DFT results

Task: estimate the RPBE//r2SCAN+rVV10 result for the etch step (*O)2Si(CH3)2 + HCl(g) → (*O)2SiCl(CH3) + CH4(g) (HCl replacing CH3) on non-crystalline SiO2 carrying 4.1 Si-CH3 moieties per nm² (at the Si that starts bonded to O at 1.64, O at 1.65, C at 1.84 and C at 1.85 Å, whose 1.84 Å bond breaks, 1.45 nm² cell) (remark: not checked against measurements; may include the release of crowding strain; one patch of a glass that a learned potential made; one site of one small amorphous model).
Answer: reaction energy from separated reactants to separated products -1.33 eV, reaction energy ΔEr (free reactants to adsorbed products, desorption excluded) -1.26 eV and E_des of the gaseous product -0.07 eV

Task: estimate the rev-vdW-DF2//r2SCAN+rVV10 result for the etch step (*Si)2(*SiCl)Si• + CF4(g) → (*Si)2(*SiCl)SiF + CF3(g) (the dangling bond taking F from CF4) on Cl/Si(100)-(2×1) with Cl-Si-Si-Cl dimers (1.18 nm² cell) (remark: not checked against measurements).
Answer: E_ads = E(surface + reactant) − E(surface) − E(reactant) -0.15 eV, reaction energy from separated reactants to separated products -0.18 eV, reaction energy ΔEr (free reactants to adsorbed products, desorption excluded) -0.33 eV and E_des of the gaseous product 0.15 eV

Task: estimate the HSE06 on r2SCAN geometries result for an O atom (bonded to 1 Ga and 2 Zn at 1.88 to 2.01 Å) in low-density a-InGaZnO4 model with ρ = 5.24 g·cm⁻³ (defect-free, quenched sample 2) (remark: such values missed their lab check; a learned potential made the glass).
Answer: ¹⁷O quadrupolar coupling constant C_Q 3.27 MHz

Task: estimate the RPBE//rev-vdW-DF2 result for the reaction Si(CH3)2(N(CH3)2)* → N(CH3)2* + Si(CH3)2* on Mo(110) (remark: not checked against measurements).
Answer: reaction energy at infinite separation of the adsorbed species -0.13 eV

Q: What does ωB97M(2)//PBE0-D3(BJ) give for the gas-phase reaction Al(CH3)ClI → Al(CH3)I + Cl (remark: not checked against measurements)?
A: The enthalpy of reaction at 298 K is 490.3 kJ mol⁻¹.

Task: estimate the transition-state theory on rev-vdW-DF2//r2SCAN+rVV10 result for the reaction MoOF4 → MoF4* + O* on pristine Ru(0001) (1.01 nm² cell, gas at 10 Pa) (remark: this method missed its lab check on sticking probabilities; a lower path may exist; a structure isn't fully relaxed; an unconfirmed saddle; the adsorbed molecule has a nearly broken bond; with estimated vibrations).
Answer: log10 of the rate constant from the adsorbed state in s⁻¹ at 250 °C 9.3

Q: What does r2SCAN+rVV10 give for the band of the bend of OH bonded to two Hf (mixed with the Hf-O stretch of OH bonded to two Hf; the 4th highest in wavenumber of 5 such; one mode per cell) at the reacting site after the step O-H* + HfCl4 → O-HfCl3* + HCl on hydroxylated monoclinic HfO2(-111), with 2.3 terminal OH and 2.3 bridging OH per nm² (1.3 nm² cell) (remark: the product may have lower forms; less sure, as it couples to atoms that were held)?
A: The weight of the assigned motion in the band is 51 %.